Calculations on InGaSeS (P-3m1) with r²SCAN+rVV10 yield a volume of 25.5 Å^3/atom.

Calculations on Y2Ag5Zn5 (Pmmm) with r2SCAN yield a volume of 18.3 Å^3/atom.

With r2SCAN, we obtain for intermetallic Ti$_{3}$TaNb$_{4}$ (Immm) a volume of 17.7 Å^3/atom.

Calculations on Ba2CuZnO4 (P4/mmm) with r2SCAN yield a volume of 17.5 Å^3/atom.

With r²SCAN+rVV10, we obtain for PbIrF$_{7}$ (lead iridium fluoride) (P$\bar{1}$) a volume of 13.3 Å^3/atom.

With r²SCAN+rVV10, we obtain for intermetallic Na$_{3}$Bi (P$\bar{3}$c1) a volume of 30.2 Å^3/atom.

Calculations on CsCa$_{3}$Cu$_{4}$Cl$_{12}$ (cesium calcium copper chloride) (R32) with r²SCAN+U+rVV10 yield a volume of 28.5 Å^3/atom.

With r²SCAN+rVV10, we obtain for MoW$_{2}$Te$_{2}$S$_{4}$ (P3m1) a volume of 20.9 Å^3/atom.